Calculated properties

We ran r²SCAN on Na2BeCl4 (No. 31) (remark: without LO-TO splitting) and found that its highest optical phonon frequency at Γ is 568 1/cm.
When CsSb4O6I (P6/mmm) is calculated with rev-vdW-DF2, the formation energy per atom is -1.40 eV/atom.
We ran r2SCAN+rVV10 on KAuC3 (No. 164) and found that its width of the transparency window above the lowest plasmon is 0.00 eV, its spectral bandwidth of optical hyperbolicity is 1.17 eV, its C* is 13, its lightness index L* is 63, its color coordinate a* is 2 and its b* component in CIE L*a*b* color space is 13.
When PbBiO2Cl (No. 63) is calculated with r²SCAN, the low-frequency dielectric constant is 26.6.
When CsSbO(OH)4 (No. 2) is calculated with HSE06, of the electrons alone, at long wavelengths, the double refraction is 0.033 and the refractive index n is 1.584.
When Ti2Re (No. 164) is calculated with r²SCAN, the square root of the Fermi-surface average of v_F² is 3.74 10⁵ m/s.
We ran GGA-PBEsol on LiPdH2 (No. 123) and found that its formation energy per atom is -0.41 eV/atom.
We ran r2SCAN+rVV10 on MgWP2 (No. 166) and found that its V/N is 16.1 A^3/atom.
We ran r²SCAN on BaMg2Se2S (No. 36) and found that its maximum piezoelectric coupling k² of a plate's thickness-extension mode is 14.1 %, its maximum longitudinal piezoelectric strain coefficient is 43.8 pC/N, its largest longitudinal piezoelectric stress constant is 0.92 C/m2, its maximum longitudinal piezoelectric voltage coefficient is 284.0 mV m/N, its hydrostatic charge constant (dh) is 4.7 pC/N and its maximum shear piezoelectric coefficient over all crystal orientations is 55.6 pC/N.
When SmOF (No. 176) (temperature: 300) is calculated with Boltzmann equation in PET-OMat, on a structure that the potential relaxed and DFT didn't, the ratio of coherences' conductivity κC to total lattice thermal conductivity at 300 K (Boltzmann equation, machine-learned force field) is 10 %, the fractional four-phonon scattering rate Γ4/Γ_tot of heat-carrying phonons at 300 K from the Boltzmann transport equation (BTE) using an ML interatomic potential is 5 % and the phonon mean-free-path at a normalised accumulated thermal conductivity of 0.5 at 300 K (Peierls–Boltzmann equation, ML interatomic potential) is 29.5 nm.
We ran GGA-PBEsol on Nd2Ti3O9 (C2/m) and found that its low-frequency dielectric constant is 67.3.
When TlGeBr3 (No. 161) is calculated with HSE, the calculated smallest direct band-gap energy Eg,dir is 2.29 eV.